Calculated properties

InAl7N8 (space group Cm), Pd on In's site, an ordered alloy / r2SCAN meta-GGA (remark: the spin is unsure) / μ_Pd in the PAW sphere at defect charge state q = +2 0.38 μB / μ_Pd in the PAW sphere at defect charge state q = +1 0.79 μB / μ_Pd in the PAW sphere at defect charge state q = 0 1.31 μB / μ_Pd in the PAW sphere at defect charge state q = -1 1.03 μB / μ_Pd in the PAW sphere at defect charge state q = -2 0.57 μB
YAG (yttrium aluminium garnet) (space group Ia3̄d, no. 230), interstitial Pd atom / r2SCAN meta-GGA (remark: the spin is unsure; a lower state may be missing) / μ_Pd in the PAW sphere at defect charge state q = +1 0.67 μB